Simulation summary

Crystal & Symmetry & System & Method & Remark & Result & expt. \\
\hline
Si$_3$C$_2$Ge & I-4m2 & (100) slab, 4.9 Å slab & DFT-PBEsol & - & surface energy 1.53 J/m2 & - \\
TaVSe$_8$ & P422 & - & DFT-PBEsol & - & net moment 0.04 μB/atom & - \\
HgGeSe$_2$ & Pmn2$_1$ & - & DFT-HSE06 & - & theoretical smallest direct gap 1.059 eV & - \\
PdAuSn$_8$ & - & (010) film, slab thickness of about 12 Å, indexed in the ordered cell, Sn atoms nearest the surface replaced with Ge & DFT-PBE & doubtful & density of states within about 0.2 eV of the Fermi level 0.339 states/eV per atom & - \\
L12 Fe$_3$Pt & Pm-3m & (111) slab, 4.2 Å slab & DFT-PBEsol & - & work function 4.90 eV & - \\
CrB-type CaSi & - & (001) slab, 5.8 Å slab & DFT-PBE & - & theoretical band gap 0.00 eV & - \\
MgTiSnO$_5$ & Cmc2$_1$ & - & DFT-PBEsol & - & theoretical band gap 3.10 eV & - \\
BAs & - & C on the As site in a sheet, 1 out of 16 & DFT-r2SCAN & doubtful: it includes the strain energy of another functional's geometry & substitution energy 0.80 eV & - \\
InAlSbBi & R3m & (11-20) slab, 6.9 Å slab & SCAN & - & theoretical smallest direct gap 0.451 eV & - \\
Au$_3$Cd$_2$ & C2/m & - & PW91 & - & energy of formation -0.16 eV/atom & - \\
CdO & Fm-3m & (001) surface, 7.2 Å film & DFT-PBEsol & doubtful: it includes the strain energy of another functional's geometry & surface energy 0.76 J/m2 & CdO (Fm-3m): mean surface energy = 0.5 J/m² (rough surface enthalpy from heat of dissolution of powder, heat of solution calorimetry) \\
SiGeO4 & I41md & (110) surface, 8.6 Å film & DFT-r2SCAN & - & theoretical band gap 3.76 eV & - \\
Yb & Fm-3m & - & DFT-PBEsol & - & lattice constant a 5.280 Å & a = 5.468 Å (fcc, X-ray diffraction) \\
FeSb$_2$ & Pnnm & (010) slab, 9.6 Å slab & DFT-PBE & doubtful & density of states within about 0.2 eV of the Fermi level 0.864 states/eV per atom & - \\
NiCuAl & P3m1 & (11-20) slab, 4.0 Å slab & DFT-PBEsol & - & mean distance to the nearest neighbour 2.404 Å; distance between the film's outermost nuclei 2.934 Å; shortest distance between two atoms 2.332 Å & - \\
MgHgZnTe$_3$ & Imm2 & (100) slab, 4.5 Å slab & DFT-PBEsol & - & mean distance to the nearest neighbour 2.659 Å; distance between the film's outermost nuclei 3.316 Å; shortest distance between two atoms 2.567 Å & - \\
AlP & Imm2 & Te on the P site, doped at 1 in 16, biaxially strained by +0.8% in the (110) plane & WC & doubtful & net spin moment of the cell 0.040 μB; largest spin moment on one atom 0.001 μB & - \\
HAlO$_2$ & Cmc2$_1$ & ε$_{biaxial}$ = +0.8%, strain plane (010) & HSE06@PBE & - & theoretical widest gap near the Fermi level 7.181 eV; theoretical gap between filled and empty levels 7.181 eV & - \\
YTiAl$_2$O$_6$ & R3 & - & DFT-r2SCAN & - & lattice constant a 5.167 Å; lattice constant c 13.33 Å & - \\
Na$_2$LiGaAs$_2$ & Cmce & (110) slab, 13.9 Å slab & DFT-PBEsol & - & ionization energy 4.16 eV & - \\
CuZn & - & (110) film, about 8 Å thick & DFT (LDA) & - & work function 4.86 eV & - \\
CdZnO$_2$ & Cmmm & - & DFT-PBEsol & - & volume 14.6 Å³/atom & - \\
CoZn$_3$O$_4$ & Pm & - & DFT-PBE & - & largest spin moment on one atom 2.455 μB & - \\
α-Nb$_2$C & Pnma & neutral C vacancy defect, 24-atom host supercell & WC & - & density of states within about 0.4 eV of the Fermi level 0.603 states/eV per atom & - \\
MgZrInC & P-6m2 & neutral antisite In on the Mg sublattice, 32-atom host supercell & DFT-r2SCAN & - & density of states within about 0.4 eV of the Fermi level 0.237 states/eV per atom & - \\
zinc-blende CdTe & - & (110) slab, 4.7 Å slab & DFT-PBE & - & electron affinity 3.48 eV & CdTe (zinc blende, F-43m): electron affinity = 4.3 eV \\
MoO$_3$ & P4/nmm & - & CHGNet 0.3.0 (machine-learned potential) & - & bulk modulus 95 GPa & - \\
SnSi$_2$ & I-4m2 & (100) slab, 8.3 Å layer with hydrogen surface passivation & PET-OMat-S (machine-learned potential) & - & surface energy relative to the bulk and H2 molecules 0.132 J/m² & - \\
GaAlAsSb & R3m & - & DFT (LDA) & without LO-TO splitting & top optical phonon 330 cm-1 & - \\
2H-GaSb & - & Ge on the Ga site, with 5.56% germanium & DFT-r2SCAN & - & theoretical gap between filled and empty levels 0.000 eV & - \\
pyrite IrO$_2$ & - & - & RPBE & doubtful & density of states within about 0.4 eV of the Fermi level 0.616 states/eV per atom & - \\
SiSn & R3m & neutral Si vacancy (next to 1 Si and 3 Sn), 32-atom cell, Si-rich & PET-OMAD-S (machine-learned potential) & - & defect formation energy 1.67 eV & - \\